Relaxed structures from a DFT study of these cases:
- C on O's site with added H near the interface of amorphous SiO2 on amorphous InGaZnO4
- C on O's site near the interface of amorphous SiO2 on amorphous InGaZnO4

They can include metastable forms and reference structures, such as a clean host or a free molecule. Learned potentials proposed many of the starting structures, and made any amorphous part.

A periodic cell (CGa20HIn20O149Si35Zn20, charge +1), relaxed in r2SCAN:
246
Lattice="11 0 0 0 11 0 0 0 26.3236" pbc="T T T"
O 6.888 4.528 0.009
Si 9.336 10.069 0.117
O 4.744 10.263 0.13
O 7.641 9.945 0.184
O 6.729 1.875 0.402
O 9.771 0.536 0.49
O 1.569 7.448 0.523
Zn 8.848 2.138 0.612
O 4.652 3.732 0.591
Zn 0.463 5.765 0.592
Ga 6.302 0.139 0.734
O 2.172 2.468 0.745
O 2.087 10.38 0.823
In 5.421 5.784 0.934
O 9.554 6.005 1
O 6.631 7.476 1.183
O 10.026 9.018 1.178
In 8.637 7.565 1.879
Ga 0.961 8.712 1.884
Zn 3.04 3.846 1.972
In 1.926 0.97 2.208
O 9.101 3.207 2.201
O 1.114 4.709 2.197
O 6.106 10.782 2.507
O 4.343 5.385 2.699
Zn 4.664 9.358 2.655
O 2.766 8.431 2.829
Ga 10.751 3.58 2.864
O 0.038 7.449 3.077
O 6.072 2.82 3.189
O 0.78 10.221 3.158
O 3.553 10.913 3.321
O 0.519 1.998 3.375
Zn 7.922 2.435 3.477
O 3.211 2.527 3.469
Zn 3.728 6.98 3.748
O 8.221 8.528 3.676
Ga 5.601 4.487 3.783
O 7.061 5.609 3.904
Zn 0.881 5.887 3.89
Zn 7.461 10.269 3.854
In 5.079 1.188 4.007
Ga 2.305 9.804 4.146
O 5.197 8.22 4.231
O 8.615 0.795 4.251
O 10.437 4.5 4.502
In 10.697 0.568 4.676
Zn 6.901 7.396 4.835
In 10.035 8.137 4.769
O 2.487 6.112 4.969
Ga 2.623 2.174 5.185
In 8.467 4.909 5.324
O 6.231 10.893 5.292
O 1.815 0.534 5.427
O 4.83 4.549 5.459
O 7.35 3.127 5.629
O 2.756 8.991 5.704
O 8.68 6.916 5.838
O 10.65 9.788 5.758
Zn 5.098 9.33 5.933
O 4.324 1.854 5.959
O 0.298 6.985 6.105
O 10.134 1.808 6.333
O 1.915 3.518 6.309
Zn 10.906 3.592 6.3
Ga 3.218 4.931 6.284
In 7.945 1.174 6.374
Ga 2.013 7.494 6.51
Ga 5.693 3.454 6.732
O 6.28 7.938 6.857
O 9.491 4.715 7.244
In 2.114 10.443 7.26
O 3.308 6.422 7.413
Ga 10.098 6.552 7.476
O 8.241 10.43 7.478
Zn 10.108 9.752 7.617
O 4.347 10.092 7.612
Ga 4.617 0.914 7.723
O 6.211 1.826 7.679
O 6.564 4.906 7.701
O 4.021 3.878 7.904
Zn 5.348 6.577 7.943
Ga 7.589 8.739 7.879
O 1.728 8.543 8.178
O 2.849 1.209 8.289
Zn 10.404 1.573 8.325
O 9.299 8.036 8.279
Ga 2.423 2.985 8.421
O 0.412 10.92 8.412
O 8.548 2.196 8.539
Ga 8.011 4.022 8.544
O 0.555 6.03 8.676
O 0.595 3.145 8.772
In 2.396 6.935 9.425
Ga 6.923 1.483 9.534
Ga 10.898 4.617 9.648
O 4.589 7.494 9.57
O 6.944 9.033 9.599
O 5.169 0.651 9.734
Zn 4.849 4.037 9.82
O 9.055 5.024 9.754
In 4.864 9.537 9.79
O 6.681 3.354 9.945
Zn 0.981 9.659 9.978
O 3.137 3.042 10.248
O 3.561 5.52 10.61
O 2.901 10.101 10.707
O 10.342 10.433 10.738
In 3.145 1.115 10.892
In 8.465 9.598 10.867
O 7.793 0.774 11.046
O 1.466 8.024 11.082
Ga 8.392 5.961 11.154
O 0.587 5.034 11.308
O 6.436 5.878 11.293
O 9.739 2.742 11.447
Ga 4.76 6.703 11.474
Zn 2.43 4.248 11.589
O 9.198 7.5 11.565
Ga 10.456 1.037 11.683
O 1.217 1.608 11.881
In 7.684 2.952 11.895
O 4.743 8.508 12.067
O 5.625 2.447 12.28
C 7.15 5.128 12.419
In 0.225 6.964 12.388
Zn 10.837 3.857 12.706
In 2.704 9.045 12.749
O 7.536 9.421 12.732
O 3.552 0.976 12.983
O 4.395 5.784 13.192
H 7.348 5.851 13.216
O 9.856 0.114 13.265
Zn 7.83 0.331 13.259
Si 5.037 1.482 13.465
O 2.236 4.304 13.487
O 2.093 7.026 13.514
O 5.911 0.114 13.624
O 10.175 5.555 13.609
Zn 8.538 8.023 13.634
Ga 5.745 9.211 13.553
O 10.429 8.479 13.688
O 1.309 10.339 13.77
O 8.141 2.178 13.922
In 1.738 1.602 13.965
In 5.688 4.208 14.007
Si 2.938 5.705 13.984
Si 10.747 10.007 14.095
O 10.815 2.615 14.166
O 6.646 7.832 14.473
O 4.027 9.248 14.514
O 4.953 2.454 14.736
Si 9.376 2.563 14.933
Si 9.735 5.483 15.176
O 9.024 4.066 15.446
O 8.633 6.683 15.412
O 6.322 5.335 15.544
O 3.301 5.685 15.558
O 10.262 10.147 15.636
Si 6.973 6.76 15.672
O 2.109 1.962 15.883
O 0.013 5.66 16.129
Si 4.003 9.686 16.102
O 9.526 1.6 16.212
O 5.311 10.606 16.288
O 2.679 10.488 16.544
O 7.815 10.71 16.58
Si 9.392 0.051 16.659
O 4.363 3.759 17.031
Si 2.43 1.009 17.119
Si 3.521 5.119 17.066
O 6.625 7.386 17.112
O 4.19 8.427 17.079
Si 6.429 0.19 17.28
O 6.261 1.799 17.374
O 2.033 4.901 17.687
Si 0.523 5.482 17.651
Si 4.918 2.545 17.924
Si 5.211 7.491 17.913
O 3.739 1.439 17.988
O 4.394 6.106 18.017
O 9.922 10.777 18.149
O 1.211 1.032 18.174
O 0.516 6.971 18.292
O 10.516 4.524 18.485
O 6.32 10.583 18.779
Si 10.897 0.726 19.031
O 10.014 2.054 19.32
O 5.31 3.11 19.396
O 5.661 8.095 19.353
O 2.545 8.073 19.636
Si 1.087 7.365 19.74
Si 10.301 3.566 19.775
Si 5.775 9.618 19.944
O 0.317 0.021 20.411
O 3.105 4.056 20.438
O 4.252 9.95 20.398
O 0.091 8.395 20.488
O 1.256 6.021 20.613
O 0.64 3.497 20.669
Si 4.684 3.86 20.665
O 9.094 4.123 20.726
O 5.28 5.357 20.877
Si 3.266 8.783 20.913
Si 1.741 4.569 21.104
Si 0.555 9.717 21.318
O 6.657 9.765 21.284
O 4.012 7.621 21.778
O 2.102 9.51 21.765
O 4.943 3.002 22.012
Si 5.001 6.383 22.096
Si 8.806 3.947 22.307
O 6.457 6.95 22.473
O 7.522 3.01 22.551
O 1.901 4.67 22.705
O 10.734 9.876 22.675
Si 6.676 10.351 22.813
O 6.013 0.824 22.894
O 8.878 8.027 22.879
Si 6.077 2.422 22.999
O 10.149 3.397 23.021
O 8.522 5.385 23.076
O 8.249 10.582 23.165
O 4.365 5.514 23.339
Si 7.838 6.866 23.26
Si 9.39 9.48 23.426
Si 2.914 5.013 23.901
O 5.991 9.362 23.873
O 5.754 2.889 24.524
Si 10.572 3.399 24.59
O 2.361 6.304 24.73
O 0.736 2.306 24.841
O 2.966 3.655 24.804
O 7.575 6.915 24.873
O 9.723 9.436 25.001
O 2.85 9.046 25.087
O 2.996 0.879 25.154
O 10.913 4.887 25.192
O 9.134 3.136 25.338
Si 2.247 2.327 25.445
In 8.716 5.238 25.633
Si 2.763 7.531 25.707
In 6.174 8.433 25.653
Si 3.154 10.43 25.917
Si 5.949 3.195 26.096
O 4.316 7.239 26.188

A periodic cell (CGa20HIn20O149Si35Zn20, charge +2, net moment 1 μB), relaxed in r2SCAN:
246
Lattice="11 0 0 0 11 0 0 0 26.3236" pbc="T T T"
Si 9.32 10.079 0.112
O 4.733 10.282 0.134
O 7.628 9.969 0.208
O 9.78 0.548 0.443
O 6.731 1.895 0.405
O 1.568 7.475 0.517
Zn 8.858 2.148 0.559
O 4.649 3.747 0.572
Zn 0.464 5.797 0.572
Ga 6.286 0.163 0.737
O 2.161 2.511 0.738
O 2.067 10.411 0.819
In 5.423 5.796 0.923
O 9.561 6.03 1.004
O 6.655 7.473 1.172
O 10.02 9.046 1.183
In 8.647 7.583 1.906
Ga 0.937 8.754 1.87
Zn 3.035 3.885 1.965
O 9.108 3.231 2.147
In 1.89 1.012 2.192
O 1.103 4.754 2.194
O 6.074 10.84 2.516
Zn 4.626 9.422 2.649
O 4.34 5.422 2.695
Ga 10.735 3.63 2.849
O 2.733 8.48 2.821
O 0 7.502 3.089
O 6.062 2.881 3.22
O 0.74 10.272 3.159
O 3.512 10.971 3.321
O 0.51 2.057 3.383
Zn 7.905 2.463 3.386
O 3.196 2.588 3.472
Zn 3.707 7.025 3.723
O 8.199 8.586 3.687
Ga 5.596 4.552 3.807
O 7.059 5.671 3.91
Zn 0.856 5.936 3.869
Zn 7.425 10.326 3.867
In 5.036 1.253 4.01
Ga 2.269 9.849 4.13
O 5.162 8.279 4.225
O 8.58 0.87 4.256
O 10.404 4.545 4.496
In 10.664 0.635 4.679
Zn 6.87 7.455 4.832
In 10.01 8.202 4.787
O 2.457 6.173 4.95
Ga 2.561 2.247 5.173
In 8.459 4.962 5.333
O 6.192 10.965 5.295
O 1.764 0.606 5.435
O 4.831 4.653 5.491
O 7.306 3.232 5.7
O 2.686 9.057 5.701
O 10.589 9.866 5.789
O 8.65 6.97 5.861
Zn 5.055 9.389 5.918
O 4.262 1.935 5.957
O 0.257 7.028 6.119
O 1.875 3.595 6.309
Zn 10.87 3.665 6.307
Ga 3.185 4.995 6.272
In 7.913 1.266 6.37
O 10.114 1.875 6.353
Ga 1.971 7.551 6.484
Ga 5.663 3.539 6.769
O 6.234 7.989 6.86
O 9.46 4.793 7.308
In 2.007 10.515 7.253
O 3.242 6.482 7.401
Ga 10.036 6.645 7.483
O 8.136 10.525 7.522
Zn 10.009 9.874 7.636
O 4.265 10.17 7.563
Ga 4.528 0.992 7.671
O 6.141 1.883 7.678
O 3.987 3.963 7.919
O 6.473 4.905 7.896
Ga 7.531 8.801 7.891
Zn 5.334 6.64 7.986
O 1.656 8.616 8.171
O 2.766 1.284 8.303
O 9.248 8.132 8.286
Zn 10.373 1.682 8.37
O 8.496 2.246 8.511
Ga 2.416 3.087 8.459
O 0.326 10.995 8.487
Ga 7.99 4.058 8.636
O 0.588 3.242 8.838
O 0.465 6.163 8.759
Ga 6.861 1.471 9.446
In 2.378 6.992 9.387
O 4.485 7.59 9.518
Ga 10.823 4.72 9.648
O 6.865 9.04 9.61
O 5.065 0.7 9.696
In 4.799 9.606 9.697
Zn 4.974 4.212 9.823
O 8.997 4.959 9.914
Zn 0.921 9.594 9.919
O 6.692 3.253 10.136
O 3.178 3.092 10.273
O 3.515 5.612 10.614
O 2.824 10.085 10.649
In 3.068 1.112 10.753
O 7.608 0.652 10.934
O 6.337 5.87 10.883
In 8.354 9.615 10.906
O 10.34 10.225 10.895
O 1.442 7.982 11.088
Ga 8.097 5.878 11.277
O 9.745 2.348 11.41
O 0.508 4.974 11.393
Ga 4.833 6.733 11.381
Zn 2.447 4.322 11.545
O 9.065 7.442 11.592
Ga 10.583 0.752 11.88
In 7.751 2.552 11.945
O 1.244 1.623 12.039
O 4.747 8.492 12.074
In 0.117 6.942 12.285
Zn 10.946 3.454 12.432
In 2.703 8.99 12.664
O 3.671 0.889 12.756
O 5.83 2.666 12.849
O 7.527 9.483 12.851
C 8.543 5.014 13.024
O 4.413 5.737 13.203
Si 5.001 1.395 13.531
O 2.369 4.173 13.487
O 1.993 6.898 13.493
Zn 8.497 7.95 13.529
O 9.918 10.944 13.472
Ga 5.747 9.152 13.565
O 9.755 5.396 13.654
O 5.941 0.118 13.805
H 7.825 4.692 13.776
O 10.393 8.271 13.787
O 1.352 10.106 13.779
Zn 7.921 0.142 13.879
Si 2.933 5.673 13.937
O 8.3 2.043 14.047
In 2.035 1.896 14.052
O 10.919 2.729 14.18
Si 10.835 9.785 14.215
In 5.156 4.061 14.427
O 6.709 7.666 14.388
O 4.071 9.173 14.515
O 4.318 2.206 14.775
Si 9.552 2.48 15.014
O 6.484 5.139 15.39
Si 9.641 5.354 15.383
O 3.376 5.554 15.52
Si 6.963 6.632 15.631
O 9.096 3.892 15.705
O 8.616 6.556 15.692
O 10.363 9.905 15.773
O 1.834 1.933 16.037
O 0.069 5.606 16.053
Si 4.007 9.622 16.095
O 9.807 1.437 16.207
O 5.383 10.422 16.355
O 7.888 10.748 16.438
O 2.731 10.515 16.469
Si 9.506 10.928 16.688
O 4.446 3.738 16.957
O 6.448 7.26 17.004
Si 3.506 5.056 17.081
O 4.053 8.35 17.076
Si 2.371 0.951 17.171
Si 6.502 0.126 17.253
O 6.231 1.731 17.294
O 2.021 4.781 17.635
Si 0.544 5.452 17.614
Si 4.924 2.495 17.911
Si 5.114 7.452 17.898
O 3.7 1.456 17.974
O 4.315 6.052 18.054
O 0.613 6.953 18.212
O 9.856 10.707 18.232
O 1.247 0.77 18.31
O 10.5 4.547 18.451
O 6.495 10.556 18.763
Si 10.857 0.659 19.101
O 10.054 2.057 19.244
O 5.683 8.091 19.274
O 5.324 3.102 19.353
O 2.605 8.096 19.568
Si 10.304 3.565 19.739
Si 1.162 7.365 19.676
Si 5.848 9.601 19.903
O 4.318 9.974 20.299
O 3.117 3.978 20.427
O 0.159 8.384 20.43
O 0.147 0.019 20.542
O 1.349 6.011 20.524
O 0.644 3.514 20.624
Si 4.702 3.838 20.65
O 9.093 4.095 20.692
O 5.253 5.355 20.832
Si 3.315 8.826 20.841
Si 1.765 4.558 21.074
Si 0.57 9.683 21.332
O 6.691 9.721 21.262
O 4.045 7.66 21.716
O 2.154 9.577 21.669
O 4.998 2.982 21.982
Si 4.997 6.393 22.052
Si 8.825 3.94 22.284
O 6.458 6.935 22.427
O 7.562 2.979 22.539
O 1.897 4.699 22.672
O 10.836 9.702 22.747
Si 6.749 10.335 22.785
O 6.07 0.802 22.868
O 8.875 7.995 22.857
Si 6.118 2.401 22.989
O 10.183 3.421 22.99
O 8.514 5.372 23.035
O 8.338 10.567 23.073
Si 7.826 6.844 23.235
O 4.349 5.536 23.293
Si 9.42 9.425 23.421
Si 2.904 5.042 23.879
O 6.086 9.355 23.864
O 5.769 2.874 24.507
Si 10.579 3.429 24.567
O 2.364 6.333 24.714
O 0.737 2.333 24.831
O 2.963 3.682 24.78
O 7.555 6.892 24.846
O 9.665 9.397 25.009
O 2.848 9.074 25.084
O 2.996 0.908 25.159
O 10.912 4.915 25.178
O 9.132 3.163 25.298
Si 2.247 2.359 25.437
In 8.716 5.257 25.642
Si 2.765 7.557 25.701
In 6.198 8.439 25.655
Si 3.144 10.456 25.918
Si 5.949 3.206 26.081
O 4.319 7.261 26.182
O 6.886 4.537 26.319

A periodic cell (CGa20HIn20O149Si35Zn20, charge +2, net moment 1 μB), relaxed in r2SCAN:
246
Lattice="11 0 0 0 11 0 0 0 26.3236" pbc="T T T"
O 6.87 4.542 0.014
Si 9.311 10.093 0.096
O 7.615 9.977 0.177
O 4.682 10.283 0.194
O 6.706 1.904 0.412
O 9.759 0.558 0.462
Zn 0.465 5.796 0.543
O 1.557 7.476 0.517
Zn 8.828 2.153 0.582
O 4.622 3.767 0.577
Ga 6.27 0.165 0.715
O 2.126 2.518 0.717
O 2.006 10.408 0.803
In 5.416 5.81 0.931
O 9.569 6.019 1.018
O 6.676 7.469 1.167
O 10.009 9.049 1.159
Ga 0.919 8.78 1.849
Zn 3.018 3.897 1.937
In 8.67 7.582 1.92
In 1.855 1.03 2.169
O 9.088 3.243 2.16
O 1.095 4.77 2.184
O 6.073 10.861 2.496
Zn 4.592 9.454 2.571
O 4.324 5.45 2.691
Ga 10.714 3.662 2.847
O 2.689 8.503 2.807
O 10.965 7.53 3.088
O 6.048 2.918 3.195
O 0.713 10.299 3.15
O 3.492 10.99 3.271
O 0.509 2.097 3.388
Zn 7.888 2.506 3.427
O 3.189 2.599 3.429
Zn 3.685 7.059 3.695
O 8.197 8.598 3.694
Ga 5.579 4.58 3.797
Zn 0.85 5.966 3.835
Zn 7.406 10.336 3.844
O 7.043 5.704 3.921
In 5.021 1.273 3.956
Ga 2.257 9.882 4.113
O 8.576 0.873 4.239
O 5.136 8.319 4.16
O 10.375 4.6 4.483
In 10.66 0.644 4.651
Zn 6.835 7.491 4.795
In 10.007 8.225 4.805
O 2.437 6.214 4.936
Ga 2.54 2.271 5.126
O 6.164 10.985 5.257
O 1.774 0.612 5.393
In 8.432 5.014 5.361
O 4.804 4.675 5.474
O 7.312 3.241 5.644
O 2.689 9.081 5.684
O 10.62 9.886 5.801
O 4.254 1.974 5.903
O 8.648 7.019 5.907
Zn 5.021 9.417 5.865
O 1.859 3.619 6.248
Ga 3.153 4.999 6.243
O 0.256 7.064 6.156
In 7.926 1.277 6.328
O 10.139 1.9 6.311
Zn 10.868 3.698 6.26
Ga 1.98 7.574 6.468
Ga 5.647 3.542 6.726
O 6.198 7.993 6.785
In 1.975 10.538 7.224
O 9.469 4.822 7.315
O 3.217 6.47 7.391
Ga 10.031 6.682 7.51
O 4.27 10.184 7.543
O 8.125 10.515 7.454
Ga 4.495 1.007 7.592
O 6.127 1.856 7.602
Zn 9.999 9.898 7.638
O 6.513 4.945 7.759
Ga 7.506 8.793 7.808
O 3.992 3.961 7.927
Zn 5.326 6.625 7.916
O 2.763 1.288 8.235
O 1.691 8.644 8.183
Zn 10.397 1.708 8.32
O 9.224 8.169 8.325
O 8.509 2.251 8.418
O 0.318 0.008 8.492
Ga 2.443 3.062 8.508
Ga 7.987 4.066 8.56
O 0.614 3.256 8.833
O 0.418 6.189 8.818
Ga 6.846 1.438 9.329
In 2.365 6.98 9.368
O 4.478 7.607 9.455
O 6.835 9.037 9.524
O 5.063 0.726 9.711
Ga 10.812 4.7 9.659
In 4.781 9.638 9.66
Zn 4.961 4.201 9.849
Zn 1.017 9.639 9.934
O 6.691 3.255 9.953
O 8.982 4.821 9.96
O 3.197 3.079 10.306
O 3.52 5.632 10.634
O 7.743 0.64 10.733
In 8.421 9.578 10.718
O 6.326 5.849 10.808
O 2.884 10.143 10.762
O 10.408 10.169 10.922
In 3.224 1.146 10.978
O 1.493 7.984 11.075
Ga 4.867 6.812 11.24
Ga 8.067 5.77 11.328
O 0.498 4.954 11.416
O 9.865 2.31 11.469
Zn 2.441 4.336 11.549
O 9.09 7.313 11.566
In 7.863 2.58 11.653
Ga 10.693 0.695 11.901
O 4.782 8.515 12.021
O 1.321 1.561 12.101
In 0.136 6.94 12.243
Zn 10.844 3.554 12.55
O 6.031 2.605 12.565
O 7.568 9.456 12.633
In 2.73 8.867 12.722
O 3.753 1.306 13.05
C 8.311 4.812 13.086
O 4.426 5.956 13.254
Zn 8.501 7.955 13.413
O 2.415 4.178 13.474
O 1.99 6.83 13.461
Ga 5.789 9.218 13.479
O 9.98 10.926 13.493
O 6.004 0.109 13.609
Zn 7.981 0.111 13.622
Si 5.268 1.563 13.59
O 9.573 5.232 13.687
O 10.373 8.211 13.77
O 1.365 9.983 13.797
H 5.156 5.853 13.945
Si 2.958 5.641 14.008
In 2.025 2.056 14.065
O 8.328 1.952 14.153
Si 10.846 9.711 14.229
O 10.924 2.768 14.278
In 6.829 3.709 14.466
O 6.826 7.896 14.451
O 4.136 9.201 14.49
O 5.34 2.375 14.964
Si 9.591 2.377 15.102
O 6.056 5.487 15.187
Si 9.541 5.254 15.403
O 3.243 5.633 15.583
Si 6.896 6.77 15.639
O 8.951 3.777 15.767
O 8.497 6.41 15.758
O 10.339 9.811 15.775
O 2.172 2.137 16.029
O 10.977 5.486 16.055
Si 4.074 9.714 16.057
O 9.944 1.351 16.267
O 5.44 10.547 16.291
O 2.785 10.622 16.374
O 7.941 10.744 16.589
Si 9.556 10.844 16.745
O 6.441 7.349 17.048
Si 2.505 1.041 17.143
O 4.455 3.763 17.093
Si 3.502 5.055 17.084
O 4.087 8.49 17.099
Si 6.527 0.162 17.307
O 6.35 1.773 17.445
Si 0.523 5.408 17.613
O 2.006 4.772 17.66
Si 5.077 7.509 17.917
O 3.82 1.413 18.024
Si 4.992 2.523 17.979
O 4.267 6.124 18.03
O 1.292 0.904 18.188
O 0.556 6.924 18.188
O 10.01 10.628 18.262
O 10.483 4.5 18.457
O 6.404 10.528 18.786
Si 10.973 0.667 19.068
O 10.086 2.01 19.255
O 5.623 8.08 19.333
O 5.361 3.084 19.45
O 2.554 8.075 19.573
Si 1.097 7.361 19.653
Si 10.308 3.524 19.751
Si 5.775 9.596 19.943
O 3.118 4.06 20.416
O 0.105 8.406 20.392
O 4.244 9.949 20.356
O 0.374 0.043 20.485
O 1.254 6.016 20.526
O 0.649 3.501 20.64
Si 4.69 3.849 20.691
O 9.074 4.037 20.68
O 5.304 5.338 20.886
Si 3.269 8.764 20.868
Si 1.746 4.583 21.069
Si 0.569 9.678 21.311
O 6.627 9.732 21.298
O 4.012 7.6 21.724
O 2.109 9.447 21.753
O 4.903 2.994 22.043
Si 5.003 6.38 22.087
Si 8.783 3.924 22.27
O 7.496 2.997 22.536
O 6.44 6.976 22.474
O 1.895 4.728 22.667
O 10.746 9.801 22.668
Si 6.673 10.346 22.816
O 6.003 0.816 22.892
O 8.867 8.015 22.857
Si 6.059 2.414 23.008
O 10.131 3.395 22.991
O 8.503 5.379 22.987
O 8.256 10.576 23.12
Si 7.836 6.846 23.229
O 4.358 5.528 23.334
Si 9.38 9.462 23.406
Si 2.9 5.035 23.883
O 5.995 9.382 23.903
O 5.74 2.887 24.53
Si 10.545 3.415 24.561
O 2.36 6.315 24.738
O 0.707 2.321 24.813
O 2.941 3.664 24.765
O 7.585 6.887 24.846
O 9.684 9.438 24.987
O 2.833 9.067 25.086
O 2.97 0.897 25.157
O 10.888 4.905 25.164
O 9.106 3.159 25.312
Si 2.216 2.349 25.419
In 8.706 5.25 25.665
Si 2.759 7.552 25.707
In 6.212 8.419 25.652
Si 3.11 10.449 25.922
Si 5.925 3.217 26.097
O 4.315 7.272 26.195

A periodic cell (CGa20HIn20O149Si35Zn20, charge +2, net moment 1 μB), relaxed in r2SCAN:
246
Lattice="11 0 0 0 11 0 0 0 26.3236" pbc="T T T"
O 6.88 4.568 0.002
Si 9.326 10.112 0.111
O 4.75 10.313 0.099
O 7.632 9.983 0.191
O 6.728 1.921 0.425
O 9.764 0.579 0.474
O 1.563 7.501 0.514
Zn 8.86 2.188 0.593
O 4.645 3.777 0.586
Zn 0.46 5.814 0.554
Ga 6.297 0.181 0.738
O 2.178 2.521 0.735
O 2.099 10.423 0.838
In 5.404 5.825 0.92
O 9.554 6.074 0.966
O 6.596 7.53 1.18
O 10.021 9.07 1.181
In 8.608 7.611 1.845
Ga 0.951 8.763 1.864
Zn 3.053 3.885 1.974
In 1.968 1.026 2.206
O 9.119 3.305 2.153
O 1.131 4.772 2.169
O 6.108 10.806 2.513
O 4.364 5.423 2.718
Zn 4.7 9.378 2.682
Ga 10.771 3.64 2.831
O 2.812 8.463 2.816
O 0.063 7.519 3.09
O 6.053 2.859 3.2
O 0.782 10.238 3.19
O 0.515 2.041 3.312
O 3.572 10.952 3.348
Zn 7.919 2.544 3.407
O 3.198 2.564 3.481
O 8.206 8.548 3.652
Ga 5.625 4.533 3.804
Zn 0.914 5.95 3.84
Zn 3.746 7.013 3.759
Zn 7.532 10.326 3.808
O 7.083 5.651 3.929
In 5.114 1.208 4.044
Ga 2.335 9.814 4.121
O 8.614 0.91 4.168
O 5.205 8.25 4.298
O 10.481 4.57 4.482
In 10.694 0.626 4.614
In 10.029 8.223 4.753
Zn 6.93 7.435 4.85
O 2.487 6.148 4.979
Ga 2.616 2.176 5.194
In 8.517 4.952 5.34
O 6.338 10.915 5.3
O 1.747 0.563 5.454
O 4.871 4.561 5.499
O 7.4 3.2 5.607
O 2.671 9.041 5.712
O 10.096 9.983 5.759
O 8.705 6.954 5.851
O 4.279 1.789 5.962
Zn 5.19 9.37 5.959
O 0.289 7.157 6.127
In 8.016 1.214 6.292
O 10.196 1.9 6.258
O 1.974 3.55 6.345
Zn 10.961 3.688 6.257
Ga 3.249 4.965 6.274
Ga 2.032 7.522 6.516
Ga 5.794 3.528 6.778
O 6.319 7.991 6.961
O 9.57 4.787 7.291
In 2.156 10.505 7.279
O 3.295 6.432 7.426
Ga 10.058 6.671 7.451
O 6.27 1.851 7.563
O 4.342 10.102 7.572
Ga 4.674 0.927 7.721
Zn 9.994 9.922 7.679
O 6.657 4.921 7.785
O 7.994 10.668 7.89
O 4.144 3.904 7.975
Zn 5.409 6.547 7.993
Ga 7.551 8.808 8.058
Zn 10.555 1.696 8.237
O 1.761 8.621 8.215
O 9.293 8.176 8.276
O 2.903 1.247 8.378
O 8.698 2.209 8.423
O 0.413 10.975 8.414
Ga 2.539 3.054 8.454
Ga 8.083 3.984 8.624
O 0.5 6.186 8.702
O 0.719 3.228 8.82
Ga 7.196 1.15 9.224
In 2.364 7.003 9.419
O 5.298 0.577 9.607
Ga 10.923 4.71 9.58
O 4.59 7.443 9.577
O 6.94 8.848 9.81
In 4.88 9.508 9.765
O 6.858 3.073 9.884
Zn 5.073 3.768 9.915
O 9.091 4.983 9.872
Zn 0.967 9.638 9.933
O 3.262 3.084 10.322
O 2.949 10.096 10.692
In 3.145 1.111 10.847
O 3.201 5.726 10.807
O 10.358 10.28 10.825
O 7.825 0.529 10.896
O 6.011 5.343 11.139
O 1.441 8.092 11.14
In 8.44 9.499 11.085
O 0.512 4.968 11.332
Ga 8.51 5.749 11.437
Ga 4.652 6.653 11.419
O 9.672 2.537 11.477
Zn 2.377 4.211 11.618
Ga 10.471 0.882 11.727
O 9.198 7.403 11.679
In 7.623 2.453 11.793
O 1.204 1.59 11.884
C 6.895 4.956 12.142
O 4.752 8.445 12.069
O 5.562 2.313 12.175
In 0.314 6.896 12.396
Zn 10.75 3.719 12.595
In 2.678 9.057 12.715
O 3.527 0.888 12.972
O 7.561 9.242 13.117
O 4.476 5.848 13.318
O 9.816 10.991 13.348
Si 5.01 1.404 13.417
O 2.339 4.25 13.53
O 10.051 5.501 13.533
O 2.115 6.975 13.542
Ga 5.686 9.168 13.543
O 5.928 0.057 13.57
Zn 8.715 7.838 13.658
O 10.561 8.39 13.782
O 1.32 10.352 13.802
Zn 7.862 0.122 13.937
In 5.844 4.098 13.93
In 1.759 1.617 13.969
O 8.121 2.087 13.988
Si 2.972 5.672 14.029
H 5.371 6.797 14.056
O 10.807 2.622 14.151
Si 10.795 9.939 14.168
O 6.106 7.406 14.464
O 3.996 9.234 14.497
O 4.987 2.401 14.667
Si 9.387 2.541 14.939
Si 9.666 5.445 15.121
O 8.479 6.639 15.257
O 8.992 4.034 15.452
O 6.341 5.056 15.645
O 3.306 5.704 15.605
Si 6.859 6.529 15.697
O 10.293 10.094 15.711
O 2.079 1.906 15.906
O 10.901 5.732 16.093
Si 3.987 9.648 16.094
O 9.609 1.591 16.218
O 5.312 10.564 16.234
O 7.808 10.794 16.379
O 2.668 10.432 16.56
Si 9.41 0.053 16.669
Si 2.388 0.946 17.141
O 4.251 3.703 17.063
Si 3.461 5.093 17.098
O 6.602 7.269 17.084
O 4.218 8.383 17.05
Si 6.421 0.185 17.215
O 6.199 1.778 17.355
Si 0.447 5.535 17.62
O 1.942 4.917 17.652
Si 4.855 2.506 17.948
Si 5.197 7.439 17.921
O 3.695 1.375 18.016
O 4.359 6.068 18.047
O 1.142 0.921 18.164
O 0.486 7.026 18.247
O 9.784 10.802 18.2
O 10.432 4.589 18.454
O 6.426 10.509 18.679
Si 10.821 0.738 19.054
O 9.995 2.109 19.276
O 5.706 8.07 19.322
O 5.279 3.078 19.405
O 2.549 8.118 19.558
Si 1.093 7.409 19.69
Si 10.259 3.622 19.751
Si 5.827 9.608 19.886
O 4.294 9.967 20.275
O 3.086 4.05 20.426
O 0.207 0.066 20.455
O 1.283 6.06 20.547
O 0.109 8.436 20.454
O 0.61 3.56 20.622
Si 4.665 3.862 20.668
O 9.06 4.16 20.715
O 5.255 5.365 20.848
Si 3.283 8.832 20.827
Si 1.728 4.607 21.074
O 6.679 9.796 21.234
Si 0.559 9.747 21.31
O 4.019 7.668 21.7
O 2.135 9.597 21.668
O 4.929 3.025 22.024
Si 4.987 6.416 22.052
Si 8.791 3.983 22.303
O 6.448 6.969 22.429
O 7.511 3.044 22.548
O 1.874 4.727 22.675
O 10.794 9.824 22.707
Si 6.716 10.38 22.771
O 6.037 0.845 22.864
O 8.868 8.047 22.871
Si 6.075 2.443 23
O 10.145 3.437 22.998
O 8.506 5.416 23.078
O 8.297 10.612 23.09
Si 7.813 6.898 23.247
O 4.332 5.573 23.3
Si 9.405 9.491 23.414
O 6.047 9.382 23.831
Si 2.887 5.067 23.875
O 5.75 2.893 24.531
Si 10.564 3.441 24.57
O 2.338 6.357 24.711
O 0.728 2.352 24.834
O 2.951 3.708 24.779
O 7.536 6.947 24.858
O 9.694 9.464 24.997
O 2.839 9.099 25.08
O 2.984 0.925 25.151
O 10.903 4.929 25.171
O 9.122 3.178 25.312
Si 2.241 2.379 25.434
In 8.704 5.279 25.614
In 6.156 8.483 25.635
Si 2.752 7.58 25.691
Si 3.152 10.479 25.912
Si 5.946 3.23 26.098
O 4.304 7.277 26.163
